Computed values

r2SCAN+U run on LaScB2O6 [R-3, rhombohedral] finished: atomic volume = 11.8 Å³ per atom
r2SCAN+rVV10 run on gallium(I) bromide [Fm-3m, cubic] finished: ΔH_f = -0.46 eV per atom
DFT-r2SCAN run on Li2Be(CO3)2 [P1] finished: magnetization M = 0.00 μB per atom
r2SCAN+rVV10 run on PdFr2Br2Cl2 [Cmmm, orthorhombic] finished: atomic volume = 39.9 Å³ per atom
DFT-r2SCAN run on Sc2Ni3S6 [P-31m, trigonal] finished: max. atomic moment = 1.43 μ_B, magnetic polarization J = 0.00 T, energy by which FM order is favored over the best competing order = -30 meV per magnetic atom
DD-r2SCANH with spin-orbit coupling run on Ba2RaCl6 [P-3m1, trigonal] finished: calculated E_g = 8.50 eV
DFT-r2SCAN run on GaLu3O6 [P2_1/c, monoclinic] finished: magnetization M = 0.00 μB per atom
DFT-r2SCAN run on RhMgLiCl6 [P2/m, monoclinic] finished: D_calc = 2.87 g/cm³, E_hull (compound itself excluded from the hull) = 10 meV per atom, cohesive energy (E_coh) = 3.41 eV per atom
DFT-r2SCAN run on Fe2Ti [I4/mmm, tetragonal] finished: magnetization M = 1.18 μB per atom
DFT-r2SCAN run on NbAl2LaBa2O9 [P-3m1, trigonal] finished: average sound velocity v_m = 4.50 km/s, highest acoustic velocity v_max over all propagation directions = 7.73 km/s, slowest speed of sound in any crystal direction = 3.32 km/s, Z_ac (polycrystalline) = 45.8 MRayl, Cahill minimum thermal conductivity κ_min at 300 K = 1.29 W/m·K
r2SCAN+rVV10 run on TaTl3S4 [P-43n, cubic] finished: D_calc = 5.97 g/cm³, E_hull (compound itself excluded from the hull) = 124 meV per atom, cohesive energy (E_coh) = 4.13 eV per atom
DFT-r2SCAN run on Co2MnP2 [I4/mmm, tetragonal] finished: calculated E_g = 0.00 eV